First-principles data

MACE-MPA-0 (machine-learned potential) predicts that RuCu4Al3 (P3m1) has a shear modulus (Hill average) of 45.01 GPa, a Young's modulus (Hill average) of 120.3 GPa, an elastic constant C11 of 179.2 GPa, an elastic constant C12 of 94.99 GPa, an elastic constant C13 of 84.52 GPa and an elastic constant C33 of 216.2 GPa.

SevenNet-l3i5 (machine-learned potential) predicts that RbCsPb2As2 (C2/m) has a shear modulus (Hill average) of 9.70 GPa, a Young's modulus (Hill average) of 25.27 GPa, an elastic constant C11 of 38.01 GPa, an elastic constant C12 of 15.94 GPa, an elastic constant C13 of 12.93 GPa and an elastic constant C33 of 33.12 GPa.

PET-MAD-S 1.6 (machine-learned potential) gives Cd3Be3Se5Te (No. 156) a shear modulus (Hill average) of 22.73 GPa, a Young's modulus (Hill average) of 59.76 GPa, an elastic constant C11 of 78.46 GPa, an elastic constant C12 of 37.14 GPa, an elastic constant C13 of 33.17 GPa and an elastic constant C33 of 127.9 GPa.

EAM (force field) gives Ti3Mo2 (No. 166) a shear modulus (Hill average) of 67.55 GPa, a Young's modulus (Hill average) of 175.4 GPa, an elastic constant C11 of 257.3 GPa, an elastic constant C12 of 103.4 GPa, an elastic constant C13 of 78.73 GPa and an elastic constant C33 of 268.0 GPa.

PET-MAD-S 1.6 (machine-learned potential) gives V4InSnC2 (No. 187) a shear modulus (Hill average) of 82.60 GPa, a Young's modulus (Hill average) of 207.3 GPa, an elastic constant C11 of 240.3 GPa, an elastic constant C12 of 82.70 GPa, an elastic constant C13 of 96.31 GPa and an elastic constant C33 of 237.0 GPa.

SevenNet-l3i5+D3(BJ) (machine-learned potential) predicts that GaAsSiS (P3m1) has a shear modulus (Hill average) of 19.48 GPa, a Young's modulus (Hill average) of 50.51 GPa, an elastic constant C11 of 105.4 GPa, an elastic constant C12 of 43.24 GPa, an elastic constant C13 of 18.74 GPa and an elastic constant C33 of 44.82 GPa.

PET-MAD-S 1.6 (machine-learned potential) gives zirconium germanate (ZrGeO4) (No. 141) a shear modulus (Hill average) of 88.74 GPa, a Young's modulus (Hill average) of 232.9 GPa, an elastic constant C11 of 360.9 GPa, an elastic constant C12 of 79.50 GPa, an elastic constant C13 of 141.0 GPa and an elastic constant C33 of 442.2 GPa.

rVV10 predicts that NbWSeTe3 (No. 156) has a shear modulus (Hill average) of 23.40 GPa, a Young's modulus (Hill average) of 58.85 GPa, an elastic constant C11 of 115.1 GPa, an elastic constant C12 of 29.97 GPa, an elastic constant C13 of 15.25 GPa and an elastic constant C33 of 49.03 GPa.

PBEsol gives Ca3SnS4 (No. 123) a shear modulus (Hill average) of 36.85 GPa, a Young's modulus (Hill average) of 92.09 GPa, a Poisson's ratio (Hill average) of 0.250, a longitudinal speed of sound in a polycrystal of 5.748 km/s and a transverse speed of sound in a polycrystal of 3.320 km/s.

PET-OMat-S (machine-learned potential) predicts that NaCuSe (No. 194) has a shear modulus (Hill average) of 19.66 GPa, a Young's modulus (Hill average) of 50.22 GPa, an elastic constant C11 of 113.8 GPa, an elastic constant C12 of 51.18 GPa, an elastic constant C13 of 13.77 GPa and an elastic constant C33 of 32.81 GPa.

rVV10 gives Nb2O2I3Br (P1) a shear modulus (Hill average) of 20.95 GPa, a Young's modulus (Hill average) of 52.03 GPa, a highest zone-centre vibration of the computed cell of 399.4 cm⁻¹, an energy of mixing from NbOBr2 and NbOI2 in the C2 structure of -1.602 meV/atom and a Poisson's ratio (Hill average) of 0.242.

MACE-MPA-0 (machine-learned potential) gives Na2TlInI4 (P2/m) a shear modulus (Hill average) of 6.27 GPa, a Young's modulus (Hill average) of 16.49 GPa, a Poisson's ratio (Hill average) of 0.315, a longitudinal speed of sound in a polycrystal of 2.256 km/s, a transverse speed of sound in a polycrystal of 1.173 km/s and an elastic Debye temperature of 114.5 K.

MACE-MPA-0+D3(BJ) (machine-learned potential) predicts that LaBiInS4Cl (Cm) has a shear modulus (Hill average) of 30.64 GPa, a Young's modulus (Hill average) of 77.74 GPa, a highest zone-centre vibration of the computed cell of 290.4 cm⁻¹, a Poisson's ratio (Hill average) of 0.269, a longitudinal speed of sound in a polycrystal of 4.123 km/s and a transverse speed of sound in a polycrystal of 2.319 km/s.

PBEsol gives Cs5H3F2 (No. 12) a shear modulus (Hill average) of 8.75 GPa, a Young's modulus (Hill average) of 21.96 GPa, a Poisson's ratio (Hill average) of 0.255, a longitudinal speed of sound in a polycrystal of 2.545 km/s and a transverse speed of sound in a polycrystal of 1.460 km/s.

MACE-MPA-0 (machine-learned potential) predicts that CaAg4Sb2 (No. 166) has a shear modulus (Hill average) of 11.26 GPa, a Young's modulus (Hill average) of 31.39 GPa, an elastic constant C11 of 90.13 GPa, an elastic constant C12 of 50.07 GPa, an elastic constant C13 of 26.55 GPa and an elastic constant C33 of 69.63 GPa.

PET-OMAD-S+D3(BJ) (machine-learned potential) predicts that AuPSeS (No. 1) has a shear modulus (Hill average) of 15.29 GPa, a Young's modulus (Hill average) of 40.39 GPa, a highest zone-centre vibration of the computed cell of 513.8 cm⁻¹ and a Poisson's ratio (Hill average) of 0.320.

PBEsol gives ordered Cs0.5Rb0.5GeF3 (No. 6) a shear modulus (Hill average) of 6.91 GPa, a Young's modulus (Hill average) of 17.85 GPa, a Poisson's ratio (Hill average) of 0.292, a longitudinal speed of sound in a polycrystal of 2.498 km/s and a transverse speed of sound in a polycrystal of 1.354 km/s.

PET-OMAD-S (machine-learned potential) gives cubic dicalcium stannide (No. 225) a shear modulus (Hill average) of 14.84 GPa, a Young's modulus (Hill average) of 39.83 GPa, an elastic constant C11 of 64.69 GPa, an elastic constant C12 of 30.76 GPa, an elastic constant C44 of 13.57 GPa and a Poisson's ratio (Hill average) of 0.342.

PBEsol predicts that CsInCl2 (No. 166) has a shear modulus (Hill average) of 6.33 GPa, a Young's modulus (Hill average) of 17.08 GPa, an elastic constant C11 of 27.31 GPa, an elastic constant C12 of 13.52 GPa and an elastic constant C13 of 16.57 GPa.

PBEsol gives Ca2Li2SeTeF2 (No. 99) a shear modulus (Hill average) of 29.38 GPa, a Young's modulus (Hill average) of 73.75 GPa, an elastic constant C11 of 103.8 GPa, an elastic constant C12 of 20.23 GPa and an elastic constant C13 of 32.01 GPa.

PBEsol predicts that In3BO3 (No. 176) has a shear modulus (Hill average) of 9.32 GPa, a Young's modulus (Hill average) of 20.90 GPa, an elastic constant C11 of 34.12 GPa, an elastic constant C12 of -16.13 GPa, an elastic constant C13 of 14.29 GPa and an elastic constant C33 of 26.79 GPa.

PET-OMAD-S (machine-learned potential) gives BaHfN2 (No. 129) a shear modulus (Hill average) of 24.02 GPa, a Young's modulus (Hill average) of 67.08 GPa, an elastic constant C11 of 140.4 GPa, an elastic constant C12 of 134.7 GPa, an elastic constant C13 of 77.11 GPa and an elastic constant C33 of 133.0 GPa.

PET-OMAD-S (machine-learned potential) predicts that ordered Cs0.5K0.5RbTe (No. 164) has a shear modulus (Hill average) of 6.66 GPa, a Young's modulus (Hill average) of 17.22 GPa, an elastic constant C11 of 29.82 GPa, an elastic constant C12 of 18.14 GPa, an elastic constant C13 of 5.05 GPa and an elastic constant C33 of 18.02 GPa.

PET-OMat-S+D3(BJ) (machine-learned potential) gives ordered Cs0.5K0.5MgSb (No. 99) a shear modulus (Hill average) of 12.01 GPa, a Young's modulus (Hill average) of 30.34 GPa, an elastic constant C11 of 50.56 GPa, an elastic constant C12 of 8.67 GPa, an elastic constant C13 of 13.25 GPa and an elastic constant C33 of 27.01 GPa.

PET-MAD-S 1.6 (machine-learned potential) gives TaW2MoN4 (No. 25) a shear modulus (Hill average) of 127.6 GPa, a Young's modulus (Hill average) of 335.0 GPa, a Poisson's ratio (Hill average) of 0.313, a longitudinal speed of sound in a polycrystal of 5.763 km/s, a transverse speed of sound in a polycrystal of 3.007 km/s and an elastic Debye temperature of 460.3 K.

HSE06 gives TiW2CN2 (No. 156) a shear modulus (Hill average) of 253.7 GPa, a Young's modulus (Hill average) of 616.4 GPa, an elastic constant C11 of 712.9 GPa, an elastic constant C12 of 215.1 GPa, an elastic constant C13 of 138.0 GPa and an elastic constant C33 of 832.4 GPa.

PET-MAD-S 1.6+D3(BJ) (machine-learned potential) gives ordered CsK0.5Rb0.5Se0.5S0.5 (No. 24) a shear modulus (Hill average) of 5.12 GPa, a Young's modulus (Hill average) of 13.91 GPa, a highest zone-centre vibration of the computed cell of 162.0 cm⁻¹, an energy of mixing from Cs2KRbS2 and Cs2KRbSe2 in the P-4m2 structure of 2.613 meV/atom, a Poisson's ratio (Hill average) of 0.357 and a longitudinal speed of sound in a polycrystal of 2.657 km/s.

SevenNet-l3i5 (machine-learned potential) gives Y2InP (No. 166) a shear modulus (Hill average) of 32.12 GPa, a Young's modulus (Hill average) of 82.98 GPa, an elastic constant C11 of 94.73 GPa, an elastic constant C12 of 37.29 GPa, an elastic constant C13 of 57.50 GPa and an elastic constant C33 of 115.6 GPa.

MACE-MPA-0 (machine-learned potential) predicts that BaBi2ZrO6 (No. 148) has a shear modulus (Hill average) of 28.87 GPa, a Young's modulus (Hill average) of 74.67 GPa, an elastic constant C11 of 112.7 GPa, an elastic constant C12 of 66.50 GPa, an elastic constant C13 of 20.22 GPa and an elastic constant C33 of 109.8 GPa.

PET-OMat-S+D3(BJ) (machine-learned potential) gives MgBe3Se4 (No. 186) a shear modulus (Hill average) of 32.43 GPa, a Young's modulus (Hill average) of 84.22 GPa, an elastic constant C11 of 111.8 GPa, an elastic constant C12 of 49.12 GPa, an elastic constant C13 of 41.80 GPa and an elastic constant C33 of 138.6 GPa.

rigid-ion Morse (force field) gives BaAl2Ge2O8 (No. 147) a shear modulus (Hill average) of 33.61 GPa, a Young's modulus (Hill average) of 86.89 GPa, an elastic constant C11 of 136.9 GPa, an elastic constant C12 of 57.71 GPa, an elastic constant C13 of 37.99 GPa and an elastic constant C33 of 100.2 GPa.

PBEsol gives ordered Cs1.5Rb0.5AgBi (No. 6) a shear modulus (Hill average) of 5.54 GPa, a Young's modulus (Hill average) of 14.70 GPa, a Poisson's ratio (Hill average) of 0.327, a longitudinal speed of sound in a polycrystal of 1.953 km/s and a transverse speed of sound in a polycrystal of 0.991 km/s.